First-principles data

Within PBE0-D3(BJ)/SMD//B3LYP-D4, the splitting of WO₂(OH)-OWO₂OH (model cluster for WO₃) at its W–O bond by the HF₂⁻ anion together with the NH₄⁺ cation in aqueous medium (microsolvated by 3 additional H2O, c(preassociated etchant) = 1 mol/L, entering ligand first adds to the metal center) (remark: this method missed its lab check; in ωB97M-V/SMD it lies below a neighboring minimum, so is no barrier from that side; includes the metal's uptake of water; the metal may hold too few waters; forms with a further bridge, which can be much lower, were left out) is found to have a Gibbs free energy of the first transition state (W-F bond formation and H transfer) relative to the separated reactants at 25 °C of -22.0 kJ/mol.
Within HSE06 ΔSCF on r²SCAN+rVV10 geometries, a Cl atom (in Cl3HSW; bonded to W; accepting 2 H bonds from O; one of 3 alike) of the adsorbed product of the step O-WCl4* + H2S → O-WCl3(SH)* + HCl (earlier: WCl5 binds at O-H and loses Cl as HCl) on hydroxylated α-cristobalite SiO₂(101) (single silanols, 4.9 OH/nm²) (surface coverage 0.61 nm⁻²) (remark: not checked against measurements; the product may have lower forms) is found to have a Cl 2p3/2 binding energy shift relative to Cl bonded to H in gas-phase HCl of -2.17 eV.
Within RPBE on r²SCAN geometries, Cd impurity in TiN in Fm-3m, No. 225 (rich limits from the elemental reference phases or the onset of spontaneous vacancy formation, neglecting secondary compound phases) (remark: not checked against measurements) is found to have an activation energy for interstitial diffusion at equilibrium under Ti-rich conditions, referenced to the most stable site of 9.17 eV and an activation energy for interstitial diffusion at equilibrium under N-rich conditions, referenced to the most stable site of 10.94 eV.
Within PBEsol ΔSCF on r²SCAN+rVV10 geometries, a C atom (in C2H5; bonded to 2 H and C, and to Hf of the surface) of reacted AlEt3 (split into C4H10Al (on Hf and O) and C2H5 (on Hf)) on clean m-HfO₂(001) (surface coverage 0.95 nm⁻²) (remark: its lab check passed, but had no case like this; the surface is metastable, as it has a lower form; other products may be lower) is found to have an EB(C 1s) (adsorbate-free surface E_vac = 0, calibrated to one experimental line) of 288.59 eV.
Within r²SCAN+rVV10//rev-vdW-DF2, the CH₃CH(CH₃)NCHCH₃–NiSi(010) adsorption system (nickel/silicon surface termination, Miller indices in the b < a < c setting) (remark: the same calculation in rev-vdW-DF2 missed its lab check on binding energies) is found to have a harmonic free energy of adsorption at 10 Pa and 200 °C of -1.08 eV, a harmonic free energy of adsorption at 10 Pa and 300 °C of -0.78 eV and a harmonic free energy of adsorption at 10 Pa and 400 °C of -0.48 eV.
Within r²SCAN, a free-standing 1.28 nm thick (001) film of RhSi in Pnma (16 atomic layers, both faces Si-terminated and cut 0.93 Å above the next Rh layer) (remark: not checked against measurements) is found to have a per-atom excess energy E_exc vs. bulk (0 K) of 0.302 eV/atom and an excess energy per unit nominal surface area at 0 K of 2.26 J m⁻².
SiH₃N(CH₃)₂ on the Si-terminated (111) surface of NiSi₂ precovered with 15.6 Ni/nm² (in-plane cell area 1.15 nm²) was studied in rev-vdW-DF2, where its longest silicon-hydrogen bond length in the adsorbate equals 1.77 Å.
the second transition state in the aqueous cleavage of the Ge-Ge bond of GeH-Ge at a corner of a ten-atom cage cut from germanium and capped with H, as on a (111) face (a cluster model of germanium) by OH⁻ (3 further explicit waters, etchant at 1 mol/L, direct path with no adduct; at this point: H transfer) was studied in B3LYP-D4/C-PCM, where its distance between the central Ge and the leaving Ge equals 4.188 Å and its magnitude of the imaginary wavenumber equals 1241 cm^-1.
The band of the antisymmetric Si-C stretch of CH3 bonded to Si (mixed with the rock of CH3 bonded to Si; 2 modes per cell) at the reacting site after the step O-H* + SiMe3(NMe2) → O-SiMe3* + HNMe2 on GaAs(110) passivated with one OH group on every outermost Ga and one H atom on every outermost As (in-plane cell area of 1.4 nm²) was studied in rev-vdW-DF2 (remark: the product may have lower forms), where its mean length of the bonds involved in the stretch equals 1.880 Å.
Within HSE06, a Na-for-Al substitution in wurtzite AlN (charge 0, spin 1, about Cs symmetry, nucleus: N with 4 Al at 1.87 to 1.90 Å, 2.85 Å from the atom with the most spin, mean of 2 alike) is found to have a principal component of A(¹⁴N) with the smallest absolute value of 0.36 MHz, an intermediate-magnitude principal value of the ¹⁴N hyperfine tensor of 0.37 MHz, a ¹⁴N hyperfine A-tensor eigenvalue with the largest absolute value of 4.75 MHz and a core spin-polarisation contribution to the ¹⁴N Fermi contact term of -1.37 MHz.
The band of the symmetric C-H stretch of CH3 bonded to N (2 modes per cell) at the reacting site after the step SiMe3(NMe2) → SiMe3* + NMe2* on bare Cu(110) (1.1 nm² cell) was studied in r²SCAN+rVV10 (remark: such values missed their lab check in r2SCAN+rVV10; the product may have lower forms), where its lowest harmonic normal-mode frequency within the band equals 2929 cm^-1 and its harmonic wave number of the uppermost mode in the band equals 2935 cm^-1.
the gas-phase protolysis Rh(EtCp)(cod) + N2H4 → Rh(NH2NH)(cod) + EtCpH (EtCpH: 1-ethylcyclopentadiene, cod: 1,5-cyclooctadiene) was studied in ωB97X-D3(BJ), where its distance between the newly bonded Rh and N atoms in the first product equals 1.99 Å, its MBO of the newly formed Rh–N bond in product 1 equals 1.17, its charge on Rh in the first product from Hirshfeld population analysis equals 0.28 e, its new H–C bond length in the second product equals 1.11 Å and its Mayer bond order (MBO) of the newly formed H–C bond in the second product equals 0.92.
Within LC-ωPBE, a Ge DB backed by three Ge atoms near the Ge(001)/Al₂O₃ interface (0.6 Å into the Ge from interface 2, the lower (001) face of Ge against Al2O3, total charge 0, reaction: among the atoms of Ge• + HCl, a step that breaks O-Al, Al-Cl, O-H and Al-Cl and forms Ge-Cl, Ge-H and Al-O) (remark: one path at one site in one model; not checked against measurements) is found to have an energy of reaction (final minus initial state) of 2.09 eV.
Within HSE06, interstitial-type O defect near the boundary of non-crystalline La₂O₃ on non-crystalline SiO₂ (defect bonded to 2 La and 1 Si at q = +2 and to 2 La and 1 Si at q = -2, located in amorphous La₂O₃ 4.4 Å from interface 1) (remark: one site in one model; a metastable level; includes a wider rearrangement of the stack; the defect moves or rebonds away from this site; its depth differs with its charge; this method missed its lab check) is found to have a -1/-2 trap level above the valence band edge of amorphous La₂O₃ of 1.10 eV, a trap depth below the conduction band of amorphous La₂O₃, -1/-2 transition of 3.63 eV, a -1/-2 trap level above the valence band edge of amorphous SiO₂ of 3.17 eV and a trap depth below the conduction band of amorphous SiO₂, -1/-2 transition of 4.30 eV.
Cleavage on the (11-20) plane of Mg in P63/mmc (cut between atomic planes 1.59 Å apart) was studied in PBEsol on rescaled r²SCAN geometries (remark: not checked against measurements), where its relaxed cleavage energy (sum over both faces, 1×1 cell) equals 1.642 J m⁻², its unrelaxed work of separation (both surfaces combined) equals 1.658 J m⁻² and its rigid-block cohesive strength estimated at the separation of maximum traction in r2SCAN equals 7.60 GPa.
Within LAK on r²SCAN geometries, rutile GeO2 (P42/mnm) with Sb on 4.17% of the Ge sites (1.5×10²¹ cm⁻³) (periodic array of neutral dopants, at the undoped r2SCAN lattice, no spin-orbit coupling) (remark: not checked against measurements) is found to have a rigid-band EF − E_CBM of the pure host at equal electron concentration of 1.263 eV and a DOS at the Fermi level in the rigid-band approximation (undoped host, same electron density) of 2.3e+21 per eV per cm³.
Within r²SCAN, an O atom (bonded to 3 In and 1 Zn; 3.62 Å from the defect) at an O vacancy (charge +2; the missing O was bonded to 1 In, 1 Ga and 1 Zn; nearest metals In at 2.2 Å, Ga at 2.5 Å, Zn at 2.7 Å, Zn at 2.7 Å and In at 3.5 Å) in amorphous 3:2:1 indium-gallium-zinc oxide (remark: such values missed their lab check; a learned potential made the glass) is found to have an electric quadrupole coupling constant C_Q of the O-17 nucleus of 3.74 MHz and an electric-field-gradient (EFG) asymmetry η of 0.56.
ZrCl₄/InP(100)-(2×2), P dimers with one H apiece (0.72 intact molecules per nm²) was studied in r²SCAN+rVV10, where its net charge of the adsorbed species by Bader partitioning equals -0.26 e and its vacuum-level change caused by the adsorbate equals 0.61 eV.
Within PBEsol on HSE06 geometries, an N vacancy with added 2 F (charge +1; 1.1 Å into the GaN from the interface at the Ga face (0001) of GaN; nearest its centre are F at 0.9 Å, F at 1.4 Å and Ga at 1.9 Å) in a stack of Al₂O₃/GaN(0001) (remark: atoms' shifts narrowly missed their lab check; one small model of the interface; the glass has partly ordered; includes a wider rearrangement of the stack) is found to have a defect-induced Ga 2p core-level binding-energy shift without final-state effects, for an individual atom 1.9 Å from the defect centre of 0.76 eV, a defect-induced Ga 2p core-level binding-energy shift without final-state effects, for an individual atom 2.2 Å from the defect centre of 0.68 eV, a defect-induced Ga 2p core-level binding-energy shift without final-state effects, for an individual atom 2.6 Å from the defect centre of 0.56 eV, a defect-induced Ga 2p core-level binding-energy shift without final-state effects, for an individual atom 2.7 Å from the defect centre of 0.56 eV, a defect-induced chemical shift of the oxygen 1s binding energy (initial state, one atom, lower-valued of 2 environments at 2.9 Å from the defect centre) of -0.05 eV and an initial-state ΔBE(O 1s) due to the defect (single atom, higher ΔBE of 2 site types 2.9 Å from defect center) of 0.26 eV.
Within HSE06, Ni on C's site in C in Fd-3m (charge -2, spin 1, about C3v symmetry, nucleus: Ni with 4 C at 1.77 to 1.78 Å, part of the defect and with the most spin) (remark: transition-metal guests' couplings missed their lab check; much of the isotropic part may be the PAW potential's error; the orbital term is left out, and may be large) is found to have a ⁶¹Ni isotropic hyperfine coupling constant a_iso of 25.5 MHz.
Within r²SCAN with a full core hole, an O atom (neighbours In at 2.15 Å (which has 6 O), In at 2.15 Å (5 O), Zn at 2.19 Å (4 O), In at 2.20 Å (5 O)) in indium zinc oxide (amorphous, 1 In per 1 Zn) (undefected host, quenched structure no. 6, broadening width 1 eV, energies corrected to reproduce the experimental peak in ZnO) (remark: not checked against measurements; a learned potential made the glass) is found to have a X-ray absorption cross-section σ at O K-edge peak 1 of 2 of 0.74 Mb and a σ_abs at O K-edge peak 2 of 2 of 0.89 Mb.
the dissociation of adsorbed SiH₄ into adsorbed SiH₃ and H on Cl-precovered Ru(0001) (6.9 Cl atoms per nm²) (in-plane cell area 1.02 nm²) was studied in r²SCAN+rVV10//rev-vdW-DF2 (remark: the same calculation in rev-vdW-DF2 missed its lab check on clean surfaces' barriers), where its reverse activation barrier from the separately adsorbed products equals 0.52 eV.
Within r²SCAN molecular dynamics, one impact of a neutral 50 eV Ar atom on β-Si₃N₄(0001) (6.0 NH₂, 6.0 NH per nm²) after NH₂ → Cl exchange at 6.0 per nm² (incident at 0° to the surface normal, trajectory 0.08 Å from H (height 0.7 Å above the top) and 0.49 Å from N (depth 0.1 Å below the top), 0 K slab) (remark: one trajectory, not a mean) is found to have a largest recoil energy imparted to any one nitrogen atom of the target of 12.28 eV, a largest recoil energy imparted to any one hydrogen atom of the target of 4.69 eV and a largest recoil energy imparted to any one chlorine atom of the target of 1.42 eV.
Within HSE06 ΔSCF on r²SCAN+rVV10 geometries, a C atom (bonded to 2 H, C and Ga, and to Zr of the surface) of intact adsorbed GaEt3 on clean m-ZrO₂(-111) (surface coverage 0.75 nm⁻²) (remark: its lab check passed, but had no case like this) is found to have an EB(C 1s) (adsorbate-free surface E_vac = 0, calibrated to one experimental line) of 288.63 eV.